Simulation summary

r²SCAN+SOC run on PdRhIr in P3̄m1, (101̄1)-oriented surface, 9.2 Å film finished: work function = 5.15 eV
GGA-PBEsol run on IrV₅ in Cmmm, (100)-oriented surface, 6.4 Å film finished: work function = 4.89 eV
r²SCAN+D4 run on BaAg5Ga2 in Immm, (010) surface, 3.8 Å film (remark: doubtful) finished: work function = 3.67 eV
BEEF-vdW run on BiAgMg, film, in (110) orientation,, about 12 Å thick, with Hg for the outermost Ag finished: work function = 4.33 eV
r2SCAN meta-GGA run on Ru₂Si in Pnma, (010)-oriented surface, 6.0 Å film finished: work function = 4.84 eV
DFT-LDA run on NiPt₃W, film, in (010) orientation,, about 14 Å thick (on the ordered crystal's own axes) finished: work function = 5.26 eV
MS-B86bl run on Ta2CSb2 in R-3m, sheet, 3 layers (remark: doubtful) finished: work function = 4.35 eV
r2SCAN meta-GGA run on CaAg2Zn2 in I4/mmm, (100) surface, 6.3 Å film finished: work function = 3.76 eV
r2SCAN meta-GGA run on ReB2-type RuB2 in P63/mmc, (10-10) surface, 5.0 Å film finished: work function = 4.94 eV
DFT-LDA run on In₃Mg₈ in C2/m, (100)-oriented surface, 4.8 Å film finished: work function = 3.80 eV
vdW-DF2 run on Ir₅W₄Mg in P4/mmm, (110)-oriented surface, 7.9 Å film finished: work function = 4.37 eV
r2SCAN meta-GGA run on SnVS₄ in Imma, (110)-oriented surface, 7.4 Å film finished: work function = 5.82 eV
r2SCAN meta-GGA run on AlCuGe in F4̄3m, (110)-oriented surface, 10.1 Å film finished: work function = 4.68 eV
HISS run on ordered Ta₀.₅Nb₀.₅W in Fm3̄m, (110)-oriented surface, 11.3 Å film finished: work function = 5.01 eV
BLYP run on InLa₂ in Pnma, (001)-oriented surface, 4.9 Å film finished: work function = 2.20 eV
optPBE-vdW run on Ti3Sn in I4/mmm, (100) surface, 4.0 Å film finished: work function = 4.01 eV
N12 run on Ru₂WTa₃, film, in (101) orientation,, about 9 Å thick ({310} on the underlying cubic axes), with Co for the outermost Ru (remark: doubtful) finished: work function = 4.08 eV
r2SCAN meta-GGA run on AlHf₆N in R3̄, (112̄0)-oriented surface, 4.1 Å film finished: work function = 3.64 eV
r²SCAN+D3(BJ)+SOC run on Ga₄Ir₅Nb in P4/mmm, (110)-oriented surface, 8.3 Å film finished: work function = 4.89 eV
HSE06 hybrid DFT run on W4Pt5Cu in P4/mmm, (101) surface, 10.8 Å film finished: work function = 4.78 eV
r2SCAN meta-GGA run on IrRhCoAl3 in P4mm, (110) surface, 8.3 Å film finished: work function = 4.92 eV
r2SCAN meta-GGA run on GaAg₂BaGe, film, in (100) orientation,, about 9 Å thick (on the ordered crystal's own axes), with Cu for the outermost Ag finished: work function = 2.72 eV
SG4 run on GaCu₂Zr in P6₃/mmc, (101̄0)-oriented surface, 7.2 Å film finished: work function = 3.79 eV
HSE03 run on niobium diphosphide (NbP₂) in C2/m, (110)-oriented surface, 6.0 Å film finished: work function = 5.01 eV
GGA-PBEsol run on Heusler GaRu₂Mn, (110)-oriented surface, 4.2 Å film (remark: not the ground state) finished: work function = 4.68 eV
HSE06 hybrid DFT run on TaRu3Co2Al4 in Amm2, (010) surface, 4.2 Å film (remark: doubtful) finished: work function = 4.50 eV
r²SCAN+SOC run on ZrRuAl in Cmcm, (100) surface, 6.1 Å film finished: work function = 4.15 eV
HSE06 hybrid DFT run on AlAu₂Pd₃ in Cmmm, (010)-oriented surface, 6.2 Å film finished: work function = 4.98 eV
SCAN+rVV10 run on Al₂Ir₃Mn in P3̄m1, (101̄0)-oriented surface, 14.7 Å film finished: work function = 4.90 eV
r2SCAN meta-GGA run on InCaF₆ in Fm3̄m, (001)-oriented surface, 17.2 Å film finished: work function = 10.13 eV
r2SCAN meta-GGA run on RuTi₄ in R3̄m, (101̄0)-oriented surface, 8.9 Å film finished: work function = 3.44 eV
r2SCAN meta-GGA run on Ru₂LaSi₂N in I4/mmm, (100)-oriented surface, 10.2 Å film finished: work function = 4.25 eV